DFT results

Pt9Li2Ag in P-3m1; DFT-r2SCAN; density of electronic states g(E) within roughly 0.4 eV on either side of the Fermi level 0.635 states/eV per atom; mixing energy relative to Pt₃Ag and Pt₃Li in the Pm-3m structure 11.18 meV per atom
tetragonal Rb₂TeO₂F₄ in I4/m, neutral Rb monovacancy, 36-atom cell, chemical potentials of the pure elements; MS0 (remark: doubtful: it includes the strain energy of another functional's geometry); E_form 6.1 eV
orthorhombic SrMgPd in Pnma, (100) surface plane, 7.5 Å slab; r²SCAN+D3(BJ)-ATM; E_surf 1.0 J m-2
monoclinic Nb₅Rh in P2/m; GAM; density of electronic states g(E) within roughly 0.4 eV on either side of the Fermi level 0.945 states/eV per atom
tetragonal ZrTiSn in I4/mmm, (100) surface plane, 4.0 Å slab; DFT-PBEsol (remark: doubtful); maximum site-projected spin moment 0.807 μ_B
ZnBi2O4 in C2/m, (010) surface, 5.1 Å film; r²SCAN+rVV10; E_surf 0.9 J m-2
Al4B2As3Sb3 in Cm, Bi substituting for Sb (site 2 of 3), 1 in 9; PET-MAD-S 1.6 (machine-learned potential); substitutional energy 0.7 eV
monoclinic LiScI₄ in C2/m; HSE06+D3; mean atomic volume 35 Å3/atom